{"compound": "ZrAsS", "space_group": "Immm", "system": "(011) surface", "method": "r2SCAN meta-GGA", "specific surface energy [J m⁻²]": 0.6}
{"compound": "H3C–Si–CH2–Si–NH2 surface dimer under −1% strain", "method": "GGA-PBE", "energy cost of strain and steric crowding [eV per dimer]": 1.01}
{"compound": "CuGaSe2, doped with 10^20.7 cm⁻³ Zn, grown at 950 °C with anion share 1 and copper share 1", "method": "VASP (PBEsol)", "log10 of the free hole concentration p in cm⁻³": 21.07, "acceptor level above the valence band maximum [eV]": 0.0408, "compensating charge density (log10 of the value in cm⁻³)": 20.16, "μ − μ_sat [eV]": -0.307}
{"compound": "NiAs-type PtSb", "space_group": "P63/mmc", "system": "(10-10) surface", "method": "GGA-PBE", "vacuum work function [eV]": 4.5}
{"compound": "MnP-type RuAs", "method": "r2SCAN meta-GGA", "total magnetic moment per atom [μ_B/atom]": 0.0}
{"compound": "Pd2In2O7", "space_group": "Fd-3m", "method": "r2SCAN+rVV10", "ρ_calc [g cm⁻³]": 7.56, "signed distance to the hull of all other phases (positive above) [meV atom⁻¹]": -101, "cohesive energy (E_coh) [eV/atom]": 4.35}
{"compound": "B2 IrAl", "system": "(211)-oriented surface", "method": "r2SCAN meta-GGA", "specific surface energy [J m⁻²]": 2.3}
{"compound": "Pb2ZnSi2O7", "space_group": "P-421m", "method": "vdW-DF3-opt2", "total magnetic moment per atom [μ_B/atom]": 0.0}
{"compound": "cubic ZrN", "system": "(100)-oriented surface", "method": "r2SCAN meta-GGA", "specific surface energy [J m⁻²]": 1.6}
{"compound": "Ga-doped Si with a doping level of 10^19 cm⁻³ and a growth temperature of 1000 °C", "method": "VASP (PBEsol with hybrid band edges)", "log10 of the free hole concentration p in cm⁻³": 19.00, "compensating charge density (log10 of the value in cm⁻³)": 13.07, "log₁₀ of the solubility C_sol in cm⁻³": 19.69, "μ − μ_sat [eV]": -0.308}
{"compound": "Hf2CSe MAX phase", "method": "r2SCAN meta-GGA", "formation enthalpy [eV/atom]": -1.3}
{"compound": "BaPb(OH)4", "space_group": "P2", "system": "(001) surface", "method": "r2SCAN+rVV10", "ionization potential [eV]": 4.3}